Calculated properties

- TiZrSnS6, sheet: rev-vdW-DF2 VBM depth below vacuum 6.5 eV